Calculated properties

orthorhombic Ti2Cl3Br3 (space group Amm2) by rSCAN => strong-absorption onset (α = 10 μm⁻¹) 1.121 eV, 589 nm reflectivity 12.72 %, refractive index at a wavelength of 589 nm 2.083, imaginary part of the refractive index at 589 nm 0.205, refractive index at a wavelength of 193 nm 1.593, imaginary part of the refractive index at 193 nm 1.040
trigonal Sn3ZrS3Se5 (space group P3m1) by rev-vdW-DF2 => V/N 24.9 Å³/atom
monoclinic C8H6Se2 (space group P21/c), at 6 GPa by PBEsol+D3(BJ) => V/N 9.1 Å³/atom
BaNi3 (space group R-3m), +3% biaxial strain in the (0001) plane, other dimensions held by DFT (r2SCAN) => electronic density of states near the Fermi level (within about 0.2 eV) 0.917 states/eV per atom, Fermi-surface average of v_F 2.894 10⁵ m/s, energy difference ΔE with respect to the unstrained lattice 25.48 meV atom⁻¹, average in-plane stress (tensile positive) 6.729 GPa
ZrCo2P2 (space group I4/mmm) by optPBE-vdW => magnetic moment per atom 0.21 Bohr magnetons per atom
trigonal BaIrAlO6 (space group P312) by DFT (r2SCAN) => electronic density of states near the Fermi level (within about 0.4 eV) 0.566 states/eV per atom
tetragonal CsK3S2 (space group I-42d) by DFT (PBEsol) => V/N 35.4 Å³/atom
trigonal BaIrPtO6 (space group P312) by hybrid DFT (HSE06) => calculated E_g 1.00 eV
tetragonal Ga4AlP5 (space group I-4m2), at 1.5 GPa by DD-r²SCANH => strong-absorption onset (α = 10 μm⁻¹) 3.647 eV, 589 nm reflectivity 26.25 %, refractive index at a wavelength of 589 nm 3.101, imaginary part of the refractive index at 589 nm 0.000, imaginary part of the refractive index at 193 nm 2.977
Ni2Co3Cu3Al2 (space group Pm) by MACE-MPA-0 (machine-learned potential) => V/N 11.9 Å³/atom
Si5C2Sn3 (space group Cm), at 10 GPa by OFR2 => electronic density of states near the Fermi level (within about 0.2 eV) 0.184 states/eV per atom
cubic Lu3ScSb4 (space group Pm-3m), -3% uniaxial strain along [111] by DFT (PBEsol) => V/N 26.2 Å³/atom